Calculated properties

ferroelectric orthorhombic hafnium oxide, Mg$_\text{Hf}$-Ti$_\text{Hf}$ pair; DFT-HSE06 (remark: the host may rearrange around Mg_Hf–Ti_Hf(+1); a lower state of Mg_Hf–Ti_Hf(+1) may be missing; the host may rearrange around Mg_Hf(+1); the host may rearrange around Ti_Hf(+2)); pair binding energy for Fermi level at the host's own trapped hole's level (energy released on pairing) 0.60 eV
alpha-quartz silica (P3$_{2}$21, No. 154), C$_\text{Si}$-Hf$_\text{Si}$ pair; DFT-r2SCAN (remark: C_Si–Hf_Si can rearrange into a lower defect); pair binding energy for C$_\text{Si}^{1+}$ + Hf$_\text{Si}^{0}$ -> (C$_\text{Si}$-Hf$_\text{Si}$)$^{1+}$ (energy released on pairing) 0.96 eV; pair binding energy for C$_\text{Si}^{0}$ + Hf$_\text{Si}^{0}$ -> (C$_\text{Si}$-Hf$_\text{Si}$)$^{0}$ (energy released on pairing) 0.72 eV
monoclinic zirconia (P2$_{1}$/c, No. 14), C$_\text{O}$-Sc$_\text{Zr}$ pair; DFT-HSE06 (remark: C_O–Sc_Zr(+3) has rearranged away from the named sites; the host may rearrange around C_O(+4)); pair binding energy for C$_\text{O}^{4+}$ + Sc$_\text{Zr}^{1-}$ -> (C$_\text{O}$-Sc$_\text{Zr}$)$^{3+}$ (energy released on pairing) 1.64 eV
beta-gallium oxide, Ge$_\text{Ga}$-Si$_\text{Ga}$ pair; DFT-HSE06; pair binding energy for Ge$_\text{Ga}^{1+}$ + Si$_\text{Ga}^{1+}$ -> (Ge$_\text{Ga}$-Si$_\text{Ga}$)$^{2+}$ (energy released on pairing) -0.36 eV
HZO (Pc, No. 7), F$_\text{O}$-Vac$_\text{Hf}$ pair, alloy in an ordered configuration; DFT-HSE06 (remark: the host may rearrange around F_O–v_Hf(0); F_O–v_Hf can rearrange into a lower defect; the host may rearrange around v_Hf(-1); v_Hf can rearrange into a lower defect); pair binding energy for F$_\text{O}^{1+}$ + Vac$_\text{Hf}^{1-}$ -> (F$_\text{O}$-Vac$_\text{Hf}$)$^{0}$ (energy released on pairing) 0.94 eV